According to r²SCAN, germanium carbide (space group Pm) has a shortest distance between germanium and a neighbouring atom of 1.922 Å.